First-principles data

| Formula | Space group | Case | Theory | Remark | Result |
|---|---|---|---|---|---|
| reactant complex of the gas-phase abstraction Cu(iPr-amd) + Cl → Cu(CH3CH(CH3)NC(CH3)NC(CH3)CH3) + HCl | - | doublet; iPr-amd: N,N'-diisopropylacetamidinate | PBE0-D3(BJ)//ωB97X-D3(BJ) | not checked against measurements | H(298 K) − ΣH(free reactants, 298 K) -343.1 kJ/mol |
| Al7BN8 | #8 | H replacing N (HN), ordered alloy, substitution at a 2a site surrounded by 1 boron and 3 aluminum atoms, on average 1.83 Å away | DD-RSH-CAM | a charge may not be stable; the carriers may be the host's own | transition level ε(1-/0) measured from the VBM 5.20 eV; transition level ε(1-/0) measured down from the CBM 0.72 eV; transition level ε(2-/1-) measured from the VBM 5.40 eV; transition level ε(2-/1-) measured down from the CBM 0.52 eV |
| elementary step CH3CHCH2* + * → CH2CHCH2* + H* on Cu(111) | - | - | harmonic transition-state theory on RPBE//rev-vdW-DF2 | the reactant is unbound in this method, so this means little | log10 of the forward rate coefficient in s⁻¹ at 200 °C 0.9; log10 of the forward rate coefficient in s⁻¹ at 300 °C 2.9; log10 of the forward rate coefficient in s⁻¹ at 400 °C 4.3 |
| zinc-blende Si0.5Ge0.5 | - | W in an interstitial position (W_i), alloy with ordered site occupancy, spin-only moment 1 μ_B at charge state +1, 0 μ_B at charge state 0 | HSE06 | other motions may carry the capture; such barriers missed their lab check, and real ones can be far lower | Marcus activation energy for electron capture by the defect in charge state +1 1.31 eV |
| polar orthorhombic ZrO2 containing Si on 3.12% of cation sites and uncompensated V_O on 1.56% of O sites | - | fully relaxed Zr31SiO63 supercell, one special quasi-random structure | r²SCAN+rVV10 | - | Z*(Si), mean 4.32 e; Z*(Zr), mean 5.30 e; Z*(O), mean -2.68 e |
| elementary step *MoF → *Mo + *F on Mo(111) | - | - | optB88-vdW//rev-vdW-DF2 | this method puts whole depositions too far uphill | energy change of the surface reaction, each species adsorbed on its own 0.27 eV |
| surface reaction CHCN_ads → CH_ads + CN_ads over W(110) | - | - | harmonic transition-state theory on r²SCAN+rVV10//rev-vdW-DF2 | the same calculation in rev-vdW-DF2 missed its lab check on barriers | log10 of the forward rate coefficient in s⁻¹ at 200 °C 9.7; log10 of the forward rate coefficient in s⁻¹ at 300 °C 10.3; log10 of the forward rate coefficient in s⁻¹ at 400 °C 10.8; log10 kb (s⁻¹ per site, unit coverages) at 300 °C -3.0 |
| borophosphosilicate glass with a 3:2:14 molar ratio of boron to phosphorus to silicon (model composition Si28B6P4O75) | - | reaction P-O + H2 → P-H + H-O of one molecule with one P-O bond, attack on P in one PO4 unit, breaking a representative 1.56 Å bond to the O that bridges 1 P and 1 Si at 147° | r²SCAN+rVV10 | not checked against measurements; the glass is a bond-switching model | energy of the unreacted molecule adjacent to the bond vs. the isolated molecule and guest-free glass -0.12 eV |
| MoOCl4/anatase-TiO2(101), clean surface | - | intact molecule, surface coverage 0.86 nm^-2 | HSE06-D3//r²SCAN+rVV10 | not checked against measurements; partly dissociated, with a bond stretched by over 18%; at best metastable, as a reacted form is lower in r2SCAN+rVV10 | electronic adsorption energy ΔE_ads, exothermic negative -1.86 eV |
| α-cristobalite SiO2(101) with 4.9 Si-H per nm² | - | band of the Si-H stretch of SiH bonded to three O (8 modes per cell), in-plane cell area of 1.6 nm² | r²SCAN+rVV10 | not checked against measurements | integrated IR absorption intensity per cell, polarised along the surface normal 310 km/mol |
| monoclinic HfO2 | P21/c | Mn on Hf's site, in its lowest form at each charge | DD-r²SCAN | the supercell may bias an open shell's anisotropy; not checked against measurements | P_min (q = -2, EF at VBM), lowest principal value of the elastic dipole tensor Pij (P > 0 for expansion) 2.5 eV; P2 (principal elastic dipole components ordered P1 ≤ P2 ≤ P3, positive = expansive), q = -2, EF = E_VBM 3.5 eV; elastic dipole tensor, max. principal value (q = -2, EF at VBM, > 0 for expansion) 12.0 eV |
| CO* → C* + O* on Rh(211) | - | - | RPBE//rev-vdW-DF2 | - | Ea from the adsorbed reactant 2.07 eV; TS energy vs. gas-phase reactant 0.31 eV |
| amorphous InGaZnO4 (cooled at 270 K/ps) | - | O atom (bonded to 1 In and 2 Ga; 3.56 Å from the defect) at interstitial H (charge +1; as a hydroxyl; nearest metals Ga at 2.3 Å, Zn at 2.5 Å, Zn at 2.6 Å, Ga at 2.6 Å and Zn at 2.8 Å) | r2SCAN | such values missed their lab check; a learned potential made the glass; includes a lasting rearrangement of the glass | ¹⁷O NMR quadrupolar coupling parameter C_Q 5.73 MHz; η (EFG) 0.52 |
| WC | #187 | - | PBEsol + non-self-consistent spin-orbit coupling on rescaled r²SCAN geometries | not checked against measurements | bulk ballistic conductance per unit area along [0001] at 300 K 0.239 ×10¹⁵ S/m² |
| Si | #227 | ordered alloy with Zn substituting for 1 of 16 Si atoms, cell formula Si15Zn, SG F-43m, charge 0, shear plane (111), shear direction [11-2], other σij = 0 | r2SCAN | - | shortest Si–Zn bond length at peak stress among bonds present in the unstrained crystal 2.39 Å; d_max(Si–Zn) at peak stress over pairs that are neighbors at zero strain 2.48 Å; minimum Si–Si distance at maximum stress among atoms that are neighbors in the unstrained crystal 2.28 Å; max. Si-Si interatomic distance at max. stress (zero-strain neighbor list) 2.44 Å |
| α-Al2O3 | #167 | C-Ga pair (CO–GaAl), charge state -2, C1 symmetry | PBEsol at r²SCAN's lattice | the structure may be metastable in r2SCAN | C-Ga bond distance at the defect site 1.853 Å |
| ZrO2 (Pca2₁) doped with Ce at 6.25% of the cation sublattice | - | no applied stress, random alloy modelled by one Zr30Ce2O64 SQS, single-domain, axis convention: 1 the longest axis, 3 parallel to P on the fluorite-referenced branch | r²SCAN+rVV10 | - | clamped-ion contribution to the piezoelectric constant e33 0.66 C/m2; e33^int -2.44 C/m2; clamped-ion elastic constant C33 416 GPa |
| decomposition SiClCH2CHCH2* → SiCH2CHCH2* + Cl* over Ni-terminated δ-Ni2Si(100), indexed with b < a < c | - | - | harmonic transition-state theory on rev-vdW-DF2 | this method missed its lab check on barriers | log10 of the forward rate coefficient in s⁻¹ at 200 °C 9.7; log10 of the forward rate coefficient in s⁻¹ at 300 °C 10.2; log10 of the forward rate coefficient in s⁻¹ at 400 °C 10.6; log10 kb (s⁻¹ per site, unit coverages) at 300 °C 8.4 |
| amorphous 1:1:2 indium-gallium-zinc oxide | - | Zn atom (bonded to 4 O at 1.93 to 2.09 Å), undefected host, quenched structure no. 2 | r2SCAN | such values missed their lab check; a learned potential made the glass; the sign means little, as η is near 1 | ⁶⁷Zn quadrupole coupling constant (C_Q) -15.6 MHz; η (EFG) 0.95 |
| CO* on the N-terminated ε-TaN(10-11) surface | - | - | detailed balance with unit sticking on RPBE//rev-vdW-DF2 | the same calculation in rev-vdW-DF2 missed its lab check on binding energies | log10(k_des/s⁻¹) at 200 °C 4.4; log10(k_des/s⁻¹) at 300 °C 6.6; log10(k_des/s⁻¹) at 400 °C 8.1 |
| one Fe atom on free-standing monolayer 1H-MoS2 with Re in place of one Mo | - | where it lands | r²SCAN+rVV10 | - | q_Bader(Fe) 0.68 e; Hirshfeld magnetic moment of Fe 2.02 Bohr magnetons; net spin moment 1 Bohr magnetons; minimum Fe–S distance 2.09 Å; minimum Fe–Re distance 2.52 Å |
| an isolated pair of neutral O and Re atoms | - | lowest electronic state found, classical scattering by the repulsive part of the potential, by centre-of-mass energy | scalar-relativistic ωB97M-V | not checked against measurements | momentum transfer cross-section σmt at a collision energy of 100 eV 2.72 Å²; momentum transfer cross-section σmt at a collision energy of 300 eV 1.73 Å²; momentum transfer cross-section σmt at a collision energy of 1000 eV 0.923 Å²; momentum transfer cross-section σmt at a collision energy of 3000 eV 0.450 Å² |
| (111) ISF in fcc Cu0.75Pt0.25 solid solution with random site occupancy | - | local composition same as the bulk alloy (unsegregated) | PBEsol on r²SCAN geometries | the same calculation in r2SCAN missed its lab check | stacking fault energy 65.8 mJ/m² |
| the gas-phase dissociative electron attachment e⁻ + TaHCl → TaH⁻ + Cl | - | - | ωB97M-V//ωB97X-D3(BJ) | not checked against measurements; a ground state's spin is unsure | thermochemical reaction threshold ΔE(0 K) 4.02 eV |
| CaF2 | Fm-3m | O on F's site next to interstitial H, charge 0, atom: O with 1 H at 0.97 Å, 4 Ca at 2.40 Å and 6 F at 2.69 to 2.82 Å, part of the defect | r²SCAN ΔSCF | such values missed their lab check | O 1s core-level shift with respect to O_F in the -1 charge state 4.00 eV; initial-state O 1s binding-energy shift with respect to the O_F defect with charge -1 2.97 eV; final-state contribution to the O 1s core-level shift relative to O on the F site in charge state -1 1.03 eV |
| the reaction SiCl2F* → SiClF* + Cl* on Si-terminated IrSi(011) (axes b < a < c) | - | - | optB88-vdW//rev-vdW-DF2 | not checked against measurements | energy change of the surface reaction, each species adsorbed on its own -0.58 eV |
| the aqueous cleavage of the Si-N bond of Si(NH2)2F-NHSiH3 (a cluster model of silicon nitride) by water (helped by acetic acid) | - | 3 further explicit waters, etchant at 1 mol/L, associative path | PBE0-D3(BJ)/SMD//B3LYP-D4 | this method missed its lab check; in ωB97M-V/SMD it lies below a neighboring minimum, so is no barrier from that side | relative Gibbs energy of TS2 (hydrogen transfer, 25 °C, separated reactants as zero) -8.5 kJ/mol |
| La_Zr–V_O pair at the 180° (100) DW in polar o-phase ZrO2 (Pca2_1) | - | with the tetragonal pattern reversed and the polar layers in register, charge +1, defect at (0, 0, 0) and (0.25, -0.25, -0.25) of the non-polar parent's cell, 3-fold O site, one defect per 51 Å² of wall | r²SCAN+rVV10 | not checked against measurements; uncorrected for its images' field, which can attract the wall | magnitude of the defect energy difference between the two domains 0.138 eV |
| interstitial F at the metastable form of the coincidence interface of tetragonal MoSi2(110) with O-terminated α-quartz SiO2(0001) | - | one solute atom per 1.59 nm², matched at 9:7 surface cells, rotated by 19°, SiO2 strained by 4.4% and 4% | PBEsol | not checked against measurements; an idealized interface, with no sites tried inside the SiO2; the partner has distorted; the clean interface may be only metastable | lowest segregation energy relative to an interstitial site in bulk MoSi2 (negative = favored) -6.87 eV |
| perovskite polymorph of GdScO3 | - | (001) film, +2% epitaxial strain, P21/m structure | r²SCAN+rVV10 | not checked against measurements | effective coordination number (ECN) of scandium 6; maximum Sc displacement from the ideal position 0.00 Å; maximum O displacement from the ideal position 0.75 Å |
| gas-phase reaction HMe-amd → CH3NCCH2 + CH3NH2 | - | HMe-amd: N,N'-dimethylacetamidine | ωB97M(2)//PBE0-D3(BJ) | not checked against measurements | ΔH_298K of reaction 151.4 kJ/mol |
| ordered Hf0.5Zr0.5O2 | #7 | Sr-H pair (Sr_Hf–H_i), polar orthorhombic phase, Hf and Zr in alternate (001) planes, charge -3, C1 symmetry, local vibrational mode: the highest of 3 | HSE06 at r²SCAN's lattice | - | harmonic frequency 1463 1/cm |